1. CsKCa2P2 (P4mm): r2SCAN hole mass (harmonic mean over directions) 0.837 m_e, median energy of the optical transitions 4.369 eV
2. tetragonal Pb4S4SnTe (I4mm): r2SCAN hole mass (harmonic mean over directions) 0.325 m_e
3. orthorhombic AgHgIS (Pmma), +0.8% equibiaxial strain in (001): PBEsol (remark: doubtful: it relaxed to a cell whose proportions differ from the given one's by over 8%) hole mass (harmonic mean over directions) 1.135 m_e, energy relative to the unstrained cell 0.327 meV/atom, mean in-plane stress, positive in tension 0.297 GPa
4. γ-O2Se (Pmc2_1), sheared by +3.6% between the [001] and [100] axes: r2SCAN+D3(BJ) hole mass (harmonic mean over directions) 2.657 m_e, energy relative to the unstrained cell 0.658 meV/atom, shear stress 0.394 GPa
5. monoclinic lead tin zinc selenide Pb2SnZnSe4 (Pm): r2SCAN (remark: doubtful) hole mass (harmonic mean over directions) 0.544 m_e
6. monoclinic C10H6Ga2F4N4 (C2/m), +3% [001] uniaxial strain: HISS (remark: doubtful) hole mass (harmonic mean over directions) 2.838 m_e
7. trigonal HfSSe7Sn3 (P3m1): MVS hole mass (harmonic mean over directions) 0.347 m_e
8. trigonal In2Mg2Se3Te2 (P-3m1), same cell size and shape as Mg2In2S3Te2: r2SCAN hole mass (harmonic mean over directions) 0.300 m_e
9. rhombohedral lead zinc telluride Pb2Zn3Te5 (R3m), 3 GPa: BEEF-vdW hole mass (harmonic mean over directions) 0.397 m_e
10. trigonal strontium tin telluride Sr2SnTe3 (P-3m1): PBEsol hole mass (harmonic mean over directions) 0.456 m_e, shear modulus (Hill average) 22.29 GPa, Young's modulus (Hill average) 56.08 GPa, elastic constant C11 65.73 GPa, elastic constant C12 18.53 GPa
11. rhombohedral magnesium cadmium oxide Mg3CdO4 (R-3m): PBEsol hole mass (harmonic mean over directions) 0.975 m_e
12. monoclinic C9H9ClO3 (P2_1), 1.5 GPa: r2SCAN+D3(BJ) (remark: doubtful: two programs disagree under rVV10) hole mass (harmonic mean over directions) 2.094 m_e